Computed values

| Formula | Space group | Method | Spectral extent of optical hyperbolicity [eV] | Mean imaginary dielectric constant ε₂ due to interband transitions at wavelengths of 800 to 2500 nm |
|---|---|---|---|---|
| Bi₃Pd₄Sr₂As | P-4m2 | r²SCAN | 0.00 | 38 |